| crystal | space group | system | method | result |
|---|---|---|---|---|
| Rb₃TaTe₄ | No. 217 | (001) plane strained biaxially by +3.6% | vdW-DF2 | computed direct band gap 1.294 eV |
| AlV4Mo5 | P4/mmm | - | PET-OMAD-S (machine-learned potential) | elastic constant C44 36.87 GPa; Hill-averaged Poisson ratio 0.392; longitudinal acoustic velocity (polycrystalline average) 5.646 km s⁻¹; polycrystalline shear wave velocity 2.383 km s⁻¹; elastic Debye temperature θD 331.2 K |
| TiSeO | No. 144 | - | GLLB-SC | electron effective mass 1.68 m_e |
| CaYCo | No. 63 | (001)-layered antiferromagnetic order | r2SCAN | magnetic moment per atom 0.00 μB/atom |